Calculated properties

With DFT (PBE), we obtain for delta-HAlO₂ (Pnnm) an energy relative to the Pa-3 structure of -138.6 meV/atom.
Calculations on rutile HfO₂ (Imma input geometry) with PET-OMAD-S (machine-learned potential) yield an energy relative to the Pa-3 structure of -94.80 meV/atom.